Simulation summary

Crystal  Space group  Functional  Bulk modulus [GPa]
Mg₂Ge₂SbAs₂P  #5  PET-OMAD-S (machine-learned potential)  53
HfTa₂Co₄Ge₂Si₂  #71  PET-OMat-S (machine-learned potential)  195